First-principles data

a free-standing (011) film of 4 cation layers cut from polar orthorhombic (Pca21) ZrO2, polar axis c, with 1 × (OH⁻ added on the positive face and H⁺ added on the negative face) per 38 Å² cell / one-shot HSE06 on r2SCAN+rVV10 orbitals and geometries (remark: not checked against measurements; rough, as the bare film leaves this phase) / ΔE per surface charge pair added by H₂O uptake, vs. the bare slab (negative if favorable) -0.595 eV